Task: estimate the r²SCAN shifted to the HSE06 gap result for TlReF6 (space group R-3m).
Answer: refractive index at long wavelengths 1.69, electronic permittivity 2.86, refractive index at 589 nm 1.03, birefringence at long wavelengths 0.009, birefringence at 589 nm 0.602 and onset of direct absorption at 1 per μm 1.97 eV

Q: What does HSE give for CsRb2MoCl8 (space group P2/m, #10)?
A: The sizes of the largest moments within atomic spheres (Mo) is 1.39 μB and the sizes of the largest moments within atomic spheres (Cl) is 0.12 μB.

Q: What does HSE give for Cu6CoF12 (space group P-1, #2)?
A: The computed band gap is 0.00 eV.

Q: What does r²SCAN+rVV10 give for NbTeSe (space group P3m1, #156)?
A: The interband ε2 (0.5 eV) is 27, the interband ε2 (0.75 eV) is 24, the interband ε2 (1 eV) is 20, the interband ε2 (1.25 eV) is 14, the interband ε2 (1.5 eV) is 9.7 and the interband ε2 (2 eV) is 6.8.

Q: What does r²SCAN give for TiIrCuZn (space group I-4m2, #119)?
A: The elastic constant (C11) is 216 GPa, the elastic constant (C12) is 171 GPa, the elastic constant (C13) is 172 GPa, the elastic constant (C33) is 267 GPa, the elastic constant (C44) is 88.7 GPa and the elastic constant (C66) is 108 GPa.

Task: estimate the r²SCAN+rVV10 result for Hg2TeSe (space group R3m, #160).
Answer: states at the Fermi level 0.019 per eV per atom

Task: estimate the r²SCAN+rVV10 result for Y5NiBi2 (space group Pnma, #62).
Answer: magnetisation 0.063 T and spin polarisation at Fermi level 34 %

Task: estimate the r²SCAN result for YMgPd4Zn2 (space group R-3m).
Answer: formation energy -0.68 eV per atom